PBEsol+DMFT gives Mo1 N1 Ti1 (P4/nmm) a largest lasting moment of a d shell in the paramagnet of 0.068 μB, a largest instantaneous moment of a d shell of 1.731 μB and a mass enhancement of the quasiparticles of 1.131. PET-MAD-S 1.6 (machine-learned potential) gives Al2 B1 Pt6 (Fm-3m) a volume of 14.5 Å³ per atom.